Simulation summary

Within r²SCAN+rVV10, a tetragonal PbZr0.5Ti0.5O3(001) thin film (space group P4mm) with silver (001) top and bottom electrodes shorted together (16 cation planes thick, ending in (Zr,Ti)O2 below and PbO above, ordered alloy, fcc Ag strained to fit the film, single domain, polarized toward the top interface, at the interface that the polarization points away from) (remark: not checked against measurements) is found to have an interfacial O–Ag contact density (O in the film, Ag in the electrode) of 12.6 per nm², a d_min(O_film–Ag_electrode) of 2.21 Å, an average O–Ag contact length (O in the film, Ag in the electrode) of 2.21 Å, an interfacial Zr–Ag contact density (Zr in the film, Ag in the electrode) of 12.6 per nm², a d_min(Zr_film–Ag_electrode) of 3.24 Å and an average Zr–Ag contact length (Zr in the film, Ag in the electrode) of 3.24 Å.